Calculations on a substrate-free HfO2 film with a thickness of 6 cation layers, cut parallel to the (100) plane of the polar Pca21 crystal (polar axis c, 1×2 cell, bare, doped with 2 Gd for Hf and 1 O vacancy per 51 Å² cell, dopants in the second cation layer) with r2SCAN on r2SCAN+rVV10 geometries (remark: not checked against measurements) yield a solution energy (taking up bixbyite Gd2O3 and giving off monoclinic HfO2) of 0.582 eV per Gd and a change on doping in the vacuum-level step (face near the dopants minus far face) of -0.55 eV.

Calculations on a free-standing (100) film of 6 cation layers cut from polar orthorhombic (Pca21) ZrO2 (polar axis c, 1×2 cell, bare, doped with 2 Gd for Zr and 1 O vacancy per 51 Å² cell, dopants in the middle layers) with PBEsol on r2SCAN+rVV10 geometries (remark: not checked against measurements; the doped film is only metastable) yield a solution energy (taking up bixbyite Gd2O3 and giving off monoclinic ZrO2) of 0.555 eV per Gd and a magnitude of the change on doping in the vacuum-level step of 0.30 eV.

With PBEsol on r2SCAN+rVV10 geometries, we obtain for a slab model of the monoclinic Hf0.5Zr0.5O2 (-111) surface (P21/c, free-standing, 6 cation layers) (Hf and Zr in alternate planes, bare, doped with 2 Gd for Hf and 1 O vacancy per 44 Å² cell, dopants in the second cation layer) (remark: not checked against measurements; includes a move of the O vacancy to the surface) a solution energy (taking up bixbyite Gd2O3 and giving off monoclinic HfO2) of 0.178 eV per Gd and a change on doping in the vacuum-level step (face near the dopants minus far face) of -0.33 eV.